MoW₄Nb₃ (#139), at 10 GPa
functional: SOGGA
DOS within ~0.4 eV of E_F: 0.485 states/eV per atom

InCu₂Sm₂ (#65), on the lattice of Sm2Ni2In
functional: PBEsol
DOS within ~0.2 eV of E_F: 3.767 states/eV per atom
near-E_F spin polarization: 85.72 %
largest local spin magnetic moment μ_spin: 5.445 μB

Rh₂FeHf₃ (#123), +2.4% biaxial strain in the (001) plane, other dimensions held
functional: r²SCAN
remark: doubtful
magnetic moment per atom: 0.20 μB per atom

CdMgTe₂ (#38), +2% uniaxial strain along [010]
functional: revM11
calculated band gap: 6.25 eV